Simulation summary

transition-state theory on ωB97M-V//r²SCAN+rVV10 run on amorphous SiO2 with 4.1 OH per nm², reaction O-H* + Ru(EtCp)2 → O-Ru(EtCp)* + EtCpH (Ru(EtCp)2 = bis(ethylcyclopentadienyl)ruthenium) at a full inhibitor layer of butanoic acid (bound by nPrCOOH + OH* → C4H7O2* + H2O; 3.4 per nm²), less one molecule per cell,, 1.45 nm² cell, gas at 10 Pa (remark: not checked against measurements; an unconfirmed saddle; one patch of a glass that a learned potential made; the slab has a lower form; with estimated vibrations) finished: Arrhenius activation energy for reaction from the adsorbed state (250 °C) = 2.24 eV, log10 of the first-order rate constant for reaction of the adsorbed species, in s⁻¹, at 250 °C = -10.6, decadic logarithm of the reverse reaction rate constant, k in s⁻¹, at 250 °C = 5.2, log10 of the probability of reaction per gas-surface collision at 250 °C = -21.1